Calculated properties

1. vacuum-separated ZrO2 (010) slab containing 6 cation planes and constructed from the non-centrosymmetric orthorhombic structure (space group Pca2_1), polar axis along c, in-plane lattice parameters relaxed, areas refer to the as-cut cell, clean surfaces: one-shot HSE06 on r2SCAN+rVV10 orbitals and geometries (remark: not checked against measurements; the k-mesh can miss a band edge) E_vac − E_CBM(bulk) averaged over both faces 2.90 eV